Simulation summary

With derived from Berry phases for the Born charges (r2SCAN+U), we obtain for the bismuth tungsten oxide Bi17W3O34 in P1, No. 1 a maximum principal value of the tungsten Born effective charge tensor of 8.39 e. Calculations on BaAg2Sn2 in I4/mmm with r²SCAN yield a density of 7.25 g/cm3, an E_hull (compound itself excluded from the hull) of -13 meV per atom, a cohesive energy (E_coh) of 3.29 eV per atom and a density of states at the Fermi level of 0.35 per eV per atom. Measurements on BaAg2Sn2 (I4/mmm) find a density of 7.47 g/cm³ (ThCr2Si2 type, X-ray density, X-ray diffraction). With Boltzmann equation in the hybrid HSE06, we obtain for La2OS2 in P2_1/c, No. 14 a ratio of coherences' conductivity κC to total lattice thermal conductivity at room temperature (Boltzmann equation, HSE06) of 7.66 %, a κph anisotropy ratio (max/min, 300 K, HSE06-BTE) of 1.30, a lattice contribution to the thermal conductivity at room temperature, minimized over direction (Boltzmann equation, HSE06 hybrid functional) of 2.73 W/m·K, an avg. phonon linewidth/frequency (300 K, BTE, HSE06) of 2.02 % and an average lattice thermal conductivity at room temperature (HSE06) of 3.19 W/m·K. With r²SCAN, we obtain for Ag2CuAsO4 in P1, No. 1 a clamped-ion permittivity ε∞ computed with the r2SCAN functional of 5.91. Calculations on the (1 0 0) surface plane of indium vanadium oxide In2VO5 in Pnma, No. 62 with r²SCAN yield a vacuum work function of 4.74 eV. Calculations on perovskite MnVO3 in Pnma, No. 62 with HSE06 yield a calculated Eg^dir of 0.98 eV. Calculations on the platinum telluride Pt3Te2 in R32, No. 155 with r2SCAN, from the optical spectrum yield an intraband plasma energy ħω_p of 3.77 eV. Calculations on the silver gallium tin selenide AgGaSnSe4 in I-4, No. 82 with r²SCAN yield an E_form of -0.49 eV per atom. With r²SCAN, we obtain for the titanium boride Ti2B3 in Cmcm, No. 63 a magnetization M of 0.00 Bohr magnetons per atom. With r²SCAN, we obtain for the tungsten nickel phosphide W2NiP3 in C2/m, No. 12 a photon-energy span of the hyperbolic band of 0.00 eV, a chroma in the L*a*b* color space of 3, a CIELAB lightness of 76.5, an a* of -1, a b* (yellowness/blueness) of 3 and a lowest plasma energy Ep over electric-field directions of 2.33 eV. Calculations on magnesium orthoborate in Pnnm, No. 58 with r²SCAN yield a κph,a (300 K, r2SCAN BTE) of 13.63 W/m·K, a b-axis lattice thermal conductivity at room temperature from the Boltzmann transport equation with r2SCAN of 12.14 W/m·K, a κL,c(300 K) from DFT (r2SCAN) + phonon BTE of 10.36 W/m·K, a phonon mean free path at 50% cumulative lattice thermal conductivity at room temperature (BTE, r2SCAN) of 26.7 nm, a Tr(κL)/3 of the isotopically pure material at room temperature (BTE, r2SCAN functional) of 12.38 W/m·K and a 4-phonon to total scattering rate ratio for heat-carrying modes (phonon BTE, r2SCAN, 300 K) of 4.7 %. Calculations on zinc-blende cadmium sulfide in F-43m, No. 216 with r²SCAN yield a density of 4.72 g/cm3, an E_hull (compound itself excluded from the hull) of -414 meV per atom and a cohesive energy (E_coh) of 2.82 eV per atom. Experimentally, it has a density of 4.835 g/cm³ (sphalerite, 298 K, X-ray density). Experimentally, CdS (P63mc) has a cohesive energy of 131.6 kcal/mol. Calculations on olivine Lu2ZnS4 with r²SCAN yield a clamped-ion permittivity ε∞ computed with the r2SCAN functional of 5.61. With HSE06, intrinsic part, bands filled at 300 K, we obtain for BiPdSe in P213 a σSH (HSE06) of 440 ħ/e S/cm and a SHC for spin along the spin-current direction (HSE06) of 10 ħ/e S/cm. Calculations on the sodium platinum germanide NaPtGe3 in I4mm, No. 107 with r²SCAN yield a magnetization M of 0.00 Bohr magnetons per atom. Calculations on YMnGaO5 in Pbam with r²SCAN yield a modulus of rigidity of 95 GPa and an E of 244 GPa.